Computed values

Crystal & Case & Theory & Remark & Vertical level above valence band of Al0.25Ga0.75N (charge +2 to +1) [eV] & Relaxation energy after the vertical transition (charge +2 to +1) [eV] & Mass-weighted displacement ΔQ between the charge states (+2/+1) [amu^½ Å] \\
\hline
Ga vacancy near the Si$_{3}$N$_{4}$ interface on both polar faces of Al$_{0.25}$Ga$_{0.75}$N & 5.8 Å deep in Al$_{0.25}$Ga$_{0.75}$N, measured from interface 1 (metal-polar (0001) face of Al$_{0.25}$Ga$_{0.75}$N against Si$_{3}$N$_{4}$), 4 N neighbours & HSE & one site in one model; a metastable level; the defect moves or rebonds away from this site; this method missed its lab check; includes rebonding & 2.64 & 1.64 & 11.1 \\